First-principles data

- Cd1 Se1 Te1 Zn1 (space group P3m1), under biaxial strain of -1.5% in the (0001) plane: mBEEF mean in-plane stress σ∥ (positive = tensile) -1.109 GPa
- Ag10 In1 Sn1 (space group C2/m), under biaxial strain of -3% in the (001) plane: HSE06 mean in-plane stress σ∥ (positive = tensile) -1.324 GPa
- Ba2Te2SeS (space group P1), -2.4% biaxial strain in the (001) plane: PBEsol mean in-plane stress σ∥ (positive = tensile) -1.288 GPa
- Ag1 Ba1 Ga3 (space group I4mm), under biaxial strain of +2.4% in the (001) plane: HSE06 mean in-plane stress σ∥ (positive = tensile) 1.415 GPa
- S5 Se1 Sn2 Zr1 (space group P3m1), +1.6% (0001) biaxial strain, out-of-plane dimension fixed: SCAN+rVV10 mean in-plane stress σ∥ (positive = tensile) 2.526 GPa
- Ag3 As11 (space group Cm), under biaxial strain of -1% in the (001) plane: MACE-MPA-0 (machine-learned potential) (remark: doubtful: a label or description may not fit the structure that was computed) mean in-plane stress σ∥ (positive = tensile) -0.539 GPa
- F6 Fe1 V1 (space group R3̄), under biaxial strain of +2% in the (0001) plane: r2SCAN (remark: doubtful) mean in-plane stress σ∥ (positive = tensile) 0.563 GPa
- GaBNSb (space group P3m1), +3.6% biaxial strain in the (0001) plane: r2SCAN mean in-plane stress σ∥ (positive = tensile) 8.524 GPa